First-principles data

crystal  symmetry  system  functional  calculated minimum direct band gap [eV]
B2NP  R3m, #160  +1.5% biaxial strain in the (0001) plane  HSE06@PBE  2.215
Mo4S7Se  P3m1  at 3 GPa  LDA  1.360
antifluorite Rb2S  Fm-3m  at 3 GPa  GW (G0W0 from PBE)  4.561
BiRbCs2H6  Fm-3m, #225  -  r²SCAN  2.398
Sn3S5Se  P3m1, #156  -1% uniaxial strain along [11-20]  PBE0@PBE  2.613
TaBiSr2O6  Amm2, #38  -  r²SCAN  4.051
Ca2NCl  R-3m  -3% uniaxial strain along [0001]  PBE+D3(BJ)  2.338
MoHfO5  Pmn21, #31  -  PBEsol  0.783
Al3PAs2  P3m1, #156  +1.5% biaxial strain in the (0001) plane, other dimensions held  PBE+D3(BJ)  1.989
Ge4S2SeTe  Pm  -1% biaxial strain in the (001) plane  HSE06@PBE  1.157
ordered CdS0.2Se0.6Te0.2  Imm2, #44  -  PBE  0.402
vacancy-ordered double perovskite cesium hexachlorotitanate  -  -  LAK  2.744